First-principles data

- melt-quenched amorphous InGaZnO4 (quench rate 3 K/ps), Ga atom (bonded to 4 O; 2.51 Å from the defect) at interstitial H (charge -1; as a hydroxyl; nearest metals Ga at 2.3 Å, Ga at 2.5 Å, In at 2.7 Å, In at 2.9 Å and Ga at 2.9 Å): r2SCAN meta-GGA (remark: not checked against measurements; a learned potential made the glass; it may ionize in a larger cell; metals trap two of the electrons, and in HSE06 such forms are almost never as stable as charge +1; includes a lasting rearrangement of the glass; without the cell's charged background, about 0.2 eV higher per unit of positive charge; with the core hole its sign may differ) initial-state ΔBE(Ga 1s) vs. the Ga mean in the defect-free film 0.28 eV, initial-state Ga 1s core-level binding energy shift relative to the same atom in the defect-free structure 0.03 eV